- N_O in amorphous In-Ga-Zn-O (In:Ga:Zn = 2:1:3), site: O, original neighbors: In 2.10 Å, In 2.10 Å, Zn 2.17 Å, In 2.26 Å: r2SCAN (remark: a learned potential made the glass; not checked against measurements, and a related check on crystals missed; a single hole may be bound too weakly; one site in one model) effective electron–electron correlation energy U 0.27 eV
- a-InGaZnO (In:Ga:Zn = 1:3:6), O atom (neighbours Ga at 1.86 Å (which has 4 O), Zn at 1.96 Å (4 O), In at 2.15 Å (6 O); 2.49 Å from the defect) at an O vacancy (charge +2; the missing O was bonded to 1 Ga and 3 Zn; nearest metals Zn at 2.1 Å, Ga at 2.3 Å, Zn at 2.5 Å, Zn at 2.6 Å and Zn at 3.1 Å), broadened by 1 eV, energy scale aligned to the experimental peak of ZnO: r2SCAN with half a core hole (remark: not checked against measurements; a learned potential made the glass; includes a lasting rearrangement of the glass) σ_peak (O K-edge absorption, 1st of 2 peaks) 1.09 Mb, O K-edge XAS peak cross-section (peak 2 of 2) 0.50 Mb
- aluminium phosphide (AlP) (F-43m), boron replacing aluminum at the intrinsic stacking fault on the (111) plane, q = 0: r2SCAN (VASP) (remark: not checked against measurements; no larger than its uncertainty) change in the fault energy per 1% of sites (of the Al sites, estimated for a dilute random solution) 0.2 mJ/m²
- heavily P-doped 4H-SiC (P6_3mc) with 2.08% substitution on the C sublattice (1.0×10²¹ cm⁻³), ordered array of neutral impurities on hexagonal (h) sites, 4 nearest-neighbor Si, pure host's r2SCAN lattice, local symmetry 3m, spin-orbit coupling neglected: LAK on r2SCAN geometries (remark: not checked against measurements; another form is close in energy, and other methods may prefer it) valence-band shift ΔE_v relative to the undoped crystal, aligned at the host cores -0.008 eV, band-unfolding weight of the VBM state 99 %, percentage contribution of phosphorus to the valence band maximum (VBM) 2.6 %, doping-induced conduction band edge shift (aligned at the host cores) -0.123 eV, retained spectral weight at the conduction band minimum (CBM) 99 %, projection of the CBM state onto P 2.5 %
- gas-phase reaction AlH2(CH2CHCH2) → AlH + CH3CHCH2: r2SCAN-D4//PBE0-D3(BJ) (remark: the same calculation in ωB97M-V missed its lab check on main-group barriers; the saddle lies below the separated products) ΔH‡(298 K), single step 110.4 kJ mol⁻¹
- one In atom on free-standing monolayer 1H-MoS2 with one S vacancy in the upper face, at 4% biaxial tension, where it lands from below: r2SCAN+rVV10 Bader charge on the In atom 0.72 e, Hirshfeld magnetic moment of In 0.00 μB, total spin magnetic moment 1 μB, minimum In–S distance 2.83 angstrom, minimum In–Mo distance 3.56 angstrom
- first intermediate in the aqueous cleavage of the Si-O bond of Si(OH)2-O in the ring Si(OH)2O(SiH2O)3 (a cluster model of SiO2) by HF, 3 further explicit waters, etchant at 1 mol/L, associative path; at this point: adduct: B3LYP-D4/C-PCM silicon–oxygen separation along the bond to the leaving group 1.686 angstrom, d(Si–F) of the new bond 1.763 angstrom, entering group–reaction centre–leaving group bond angle 89 degrees
- beta-trisilicon tetranitride, interstitial H neighboring interstitial O (H_i–O_i), overall spin moment 1 μB when the defect charge is 0, 0 μB when it is -1, metastable arrangement when it is 0: HSE06 (remark: one charge is never the lowest (negative U); such energies were too low in their lab check) E_em for electron capture at q = 0 (vertical, if radiative) 3.21 eV, vertical hole photoionization energy of the defect in charge state 0 2.56 eV
- decomposition of surface-bound CH3C to surface-bound CH2C and hydrogen adatom on Rh(111): rev-vdW-DF2 C-H separation at the saddle point for the dissociating bond 1.61 angstrom, absolute value of the transition-state imaginary frequency, frozen slab 866 1/cm, transition-state net Bader charge of the adsorbate -0.23 e, ZPE correction to the forward barrier -0.13 eV
- Ce-doped polar orthorhombic Hf0.5Zr0.5O2 (Pca2₁) with Ce on 12.5% of cation sites, (001) film, ε_xx = ε_yy = 0%, single SQS cell (Hf14Zr14Ce4O64): r2SCAN+rVV10 Ce effective coordination number 6.8, average bond length l_av of Ce 2.270 angstrom, Hf effective coordination number 6.8, average bond length l_av of Hf 2.137 angstrom, Zr effective coordination number 6.7, average bond length l_av of Zr 2.149 angstrom
- CHCHCHC on Ru(0001) with 3.9 preadsorbed N atoms per nm², in-plane cell area 1.02 nm²: rev-vdW-DF2 (remark: this method missed its lab check on clean surfaces; the layer rearranges into a higher form than its reference, and a lower one may exist; the search may have missed a lower arrangement of the layer) E_form using CH4 gas and H2 gas as references 3.89 eV, change in E_ads with respect to the pristine surface (positive = less strongly bound) 0.88 eV
- formation of [Sn(H2PO4)(OH)3(H2O)2] and H2O from [Sn(OH)4(H2O)2] and H3PO4 in aqueous solution, ligand, in any protonation state: phosphate: LC-ωPBE-D3(BJ)/SMD//B3LYP-D4 with no outer waters (remark: not checked against measurements, and ωB97M-V/SMD's mean absolute error on binding constants is 8.1 log units) log10 equilibrium constant (25 °C) 8.0